Calculated properties

| crystal | symmetry | case | theory | result |
|---|---|---|---|---|
| Fe8TaZrHf2 | P3m1, #156 | yttrium substitutional on hafnium (next to 12 Fe, 3 Hf and 1 Ta), 16.7% Y | DFT-r2SCAN | length of lattice vector a 4.982 Å; unit cell dimension c 8.120 Å; mean dopant-site bond length (CN = 16) 2.987 Å; relative variation of the volume per atom 1.073 % |
| SiGe | P-4m2, #115 | arsenic substitutional on germanium (next to 4 Si), 1 in 32 | DFT-r2SCAN | length of lattice vector a 3.931 Å; unit cell dimension c 11.04 Å; mean dopant-site bond length (CN = 4) 2.439 Å; relative variation of the volume per atom -0.104 % |